Computed values

orthorhombic La₃N₄Zr [Cmmm] / r2SCAN / zirconium electric field gradient (V_zz): -7.83 ×10²¹ V/m² / electric field gradient asymmetry η at the zirconium nucleus: 0.36 / absolute value of the nuclear quadrupole coupling constant of zirconium: 33.3 MHz / highest Zr NQR frequency: 9.76 MHz